compound, symmetry, method, result
C6H6N6O3, P21/m, r2SCAN+rVV10, average Bader volume per C atom 8.3 Å3; average Bader volume per H atom 6.3 Å3; average Bader volume per O atom 13.0 Å3; average Bader volume per N atom 12.9 Å3
Sr₁₂Zn₂Co₆O₂₅, "C2/m, monoclinic", r2SCAN+U, average Bader volume per Sr atom 16.0 Å3; average Bader volume per Zn atom 10.0 Å3; average Bader volume per Co atom 8.0 Å3; average Bader volume per O atom 13.5 Å3
YCo2Ga2B, P4/mmm, r²SCAN, average Bader volume per Y atom 15.0 Å3; average Bader volume per Co atom 12.6 Å3; average Bader volume per Ga atom 16.9 Å3; average Bader volume per B atom 9.9 Å3
PdPtIn, P21/m, r²SCAN, average Bader volume per Pd atom 16.3 Å3; average Bader volume per Pt atom 19.1 Å3; average Bader volume per In atom 14.6 Å3
Zr3Zn4Ga2, C2/m, r²SCAN, average Bader volume per Zr atom 15.7 Å3; average Bader volume per Zn atom 16.9 Å3; average Bader volume per Ga atom 19.5 Å3
Na₂TlLaCl₆, "R3, rhombohedral", r2SCAN+rVV10, average Bader volume per Na atom 9.1 Å3; average Bader volume per Tl atom 33.0 Å3; average Bader volume per La atom 21.6 Å3; average Bader volume per Cl atom 35.1 Å3
Mo3Fe, Cmmm, r²SCAN, average Bader volume per Mo atom 15.4 Å3; average Bader volume per Fe atom 12.8 Å3
orthorhombic CaFeO₃, -, r2SCAN+U, average Bader volume per Ca atom 11.1 Å3; average Bader volume per Fe atom 6.7 Å3; average Bader volume per O atom 11.9 Å3
C₁₂H₈ClNO₂S₂, "P1̄, triclinic", r2SCAN+rVV10, average Bader volume per C atom 10.6 Å3; average Bader volume per H atom 6.3 Å3; average Bader volume per O atom 15.4 Å3; average Bader volume per N atom 7.1 Å3; average Bader volume per S atom 24.2 Å3; average Bader volume per Cl atom 28.9 Å3
La₄ZrP₅, "I4, tetragonal", r2SCAN+rVV10, average Bader volume per La atom 21.8 Å3; average Bader volume per Zr atom 15.5 Å3; average Bader volume per P atom 30.4 Å3
Sc2PtAg, Fm-3m, r²SCAN, average Bader volume per Sc atom 10.9 Å3; average Bader volume per Pt atom 29.5 Å3; average Bader volume per Ag atom 23.0 Å3
BiSb₂As, "R3m, rhombohedral", r2SCAN+rVV10, average Bader volume per Bi atom 35.0 Å3; average Bader volume per Sb atom 31.5 Å3; average Bader volume per As atom 25.3 Å3
LaEuPt₂Ge₄, "Amm2, orthorhombic", r²SCAN, average Bader volume per La atom 22.2 Å3; average Bader volume per Eu atom 19.8 Å3; average Bader volume per Pt atom 23.5 Å3; average Bader volume per Ge atom 19.8 Å3
KOsH2Cl8, P-1, r2SCAN+rVV10, average Bader volume per K atom 21.9 Å3; average Bader volume per Os atom 12.8 Å3; average Bader volume per H atom 3.5 Å3; average Bader volume per Cl atom 29.0 Å3
CeCu₃Mn₄O₁₂, "Im3̄, cubic", r2SCAN+U, average Bader volume per Ce atom 14.1 Å3; average Bader volume per Cu atom 9.7 Å3; average Bader volume per Mn atom 6.9 Å3; average Bader volume per O atom 10.5 Å3
ordered W₀.₂₅Mo₀.₇₅TeS, "P6̄m2, hexagonal", r2SCAN+rVV10, average Bader volume per W atom 13.7 Å3; average Bader volume per Mo atom 14.6 Å3; average Bader volume per Te atom 27.7 Å3; average Bader volume per S atom 22.5 Å3
Sc₃ZrPt₄, "I4/mmm, tetragonal", r²SCAN, average Bader volume per Sc atom 10.2 Å3; average Bader volume per Zr atom 12.9 Å3; average Bader volume per Pt atom 25.2 Å3
FrScO₂, "Pna2₁, orthorhombic", r²SCAN, average Bader volume per Fr atom 38.1 Å3; average Bader volume per Sc atom 10.0 Å3; average Bader volume per O atom 19.7 Å3
Ba5Pt2O9(O2), C2/c, r²SCAN, average Bader volume per Ba atom 22.5 Å3; average Bader volume per Pt atom 11.7 Å3; average Bader volume per O atom 13.2 Å3
Ni₂Zn₃In, "P6/mmm, hexagonal", r²SCAN, average Bader volume per Ni atom 13.2 Å3; average Bader volume per Zn atom 13.1 Å3; average Bader volume per In atom 19.3 Å3
ScCu₄Ga₂, "R3̄m, rhombohedral", r²SCAN, average Bader volume per Sc atom 11.9 Å3; average Bader volume per Cu atom 13.2 Å3; average Bader volume per Ga atom 18.1 Å3
Ti3Fe4Si4, Immm, r²SCAN, average Bader volume per Ti atom 10.1 Å3; average Bader volume per Fe atom 12.8 Å3; average Bader volume per Si atom 16.2 Å3
C₈H₁₈N₄O₃, "C2/c, monoclinic", r2SCAN+rVV10, average Bader volume per C atom 6.8 Å3; average Bader volume per H atom 5.5 Å3; average Bader volume per O atom 15.8 Å3; average Bader volume per N atom 10.4 Å3
NdCoSi, "P4/nmm, tetragonal", r²SCAN, average Bader volume per Nd atom 22.8 Å3; average Bader volume per Co atom 13.6 Å3; average Bader volume per Si atom 20.8 Å3
Zr₄VSe₈, "C2/m, monoclinic", r²SCAN, average Bader volume per Zr atom 13.8 Å3; average Bader volume per V atom 11.8 Å3; average Bader volume per Se atom 30.0 Å3
Tl₃Zn₂MnF₉, "P3̄m1, trigonal", r2SCAN+U, average Bader volume per Tl atom 24.5 Å3; average Bader volume per Zn atom 8.5 Å3; average Bader volume per Mn atom 9.7 Å3; average Bader volume per F atom 12.9 Å3
Mg2IrZn6, P42/mnm, r²SCAN, average Bader volume per Mg atom 5.4 Å3; average Bader volume per Ir atom 24.5 Å3; average Bader volume per Zn atom 16.2 Å3
AgGa₃As₂Se₂, "P4̄m2, tetragonal", r²SCAN, average Bader volume per Ag atom 23.7 Å3; average Bader volume per Ga atom 16.1 Å3; average Bader volume per As atom 28.6 Å3; average Bader volume per Se atom 30.8 Å3
Ca₅Pd₂Bi, "I4/mcm, tetragonal", r²SCAN, average Bader volume per Ca atom 17.1 Å3; average Bader volume per Pd atom 41.1 Å3; average Bader volume per Bi atom 60.9 Å3
C₈H₁₈F₆O₆P₂S₂, "R3̄m, rhombohedral", r2SCAN+rVV10, average Bader volume per C atom 10.6 Å3; average Bader volume per H atom 5.5 Å3; average Bader volume per P atom 8.5 Å3; average Bader volume per O atom 18.7 Å3; average Bader volume per S atom 4.8 Å3; average Bader volume per F atom 14.4 Å3
Ti₂NbCu₂Zn₅, "P4/mbm, tetragonal", r²SCAN, average Bader volume per Ti atom 11.6 Å3; average Bader volume per Nb atom 17.6 Å3; average Bader volume per Cu atom 14.3 Å3; average Bader volume per Zn atom 14.9 Å3
Fr₃Te₂Se₂, "P1̄, triclinic", r2SCAN+rVV10, average Bader volume per Fr atom 44.6 Å3; average Bader volume per Te atom 49.4 Å3; average Bader volume per Se atom 40.3 Å3